We ran r2SCAN+rVV10 on a free-standing (101) film of 8 cation layers cut from polar orthorhombic (Pca21) HfO2 (polar axis c, at -1.5% biaxial strain, bare) (remark: not checked against measurements; it may have no barrier to the lower form; only metastable) and found that its CN_eff (cation layer 7 from the polarization's positive face) is 6.2 and its CN_eff (cation layer 8 from the polarization's positive face) is 5.0.
We ran r2SCAN+rVV10 on a freestanding anatase (I41/amd) TiO2 (110) slab with 12 cation layers (with 3 H2O taken up on each face per 25 Å² cell) (remark: not checked against measurements; some molecules are loosely bound and turn easily; sensitive to the arrangement of H) and found that its CN_eff (cation layer 7 from the higher-E_vac side) is 6.0, its CN_eff (cation layer 8 from the higher-E_vac side) is 6.0, its CN_eff (cation layer 9 from the higher-E_vac side) is 6.0, its CN_eff (cation layer 10 from the higher-E_vac side) is 6.0, its CN_eff (cation layer 11 from the higher-E_vac side) is 5.9 and its CN_eff (cation layer 12 from the higher-E_vac side) is 5.4.